Calculated properties

When rhombohedral P$_{4}$O$_{9}$ (No. 160) is calculated with r2SCAN+D4, the magnetization M is 0.00 μ_B/atom.
We ran DFT (r2SCAN) on α-HC(NH$_{2}$)$_{2}$SnI$_{3}$ (No. 38) and found that its magnetization M is 0.00 μ_B/atom.
We ran r2SCAN+rVV10 on hexagonal thallium niobium telluride Tl$_{3}$NbTe$_{4}$ (No. 173) and found that its magnetization M is 0.00 μ_B/atom.
We ran r2SCAN+rVV10 on cubic intermetallic LaAuSn (No. 216) and found that its magnetization M is 0.00 μ_B/atom.